Simulation summary

HeHf18 (No. 187), spin-unpolarized
functional: r2SCAN
ρ: 13.05 g/cc
E_coh per atom: 5.88 eV/atom
total DOS at the Fermi energy: 0.591 per eV per atom

RhBaSb (No. 198)
functional: r2SCAN
shear modulus of elasticity: 19 GPa
Young's modulus of elasticity: 51 GPa

half-Heusler PtScSb
functional: r2SCAN+rVV10
calculated energy gap: 0.75 eV

Si12B4C15 (No. 217)
functional: HSE06
magnetization M: 0.00 μB/atom

CuLi5S3 (No. 119)
functional: HSE06
magnetization M: 0.00 μB/atom

Pb7TlTe8 (No. 225)
functional: r2SCAN+rVV10
bulk modulus K: 44 GPa

Rh2LaP2 (No. 129), (211) face
functional: r2SCAN
γ_surf: 1.18 J/m²

Pt8La2As (No. 38)
functional: r2SCAN
volume per atom: 19.0 Å³ per atom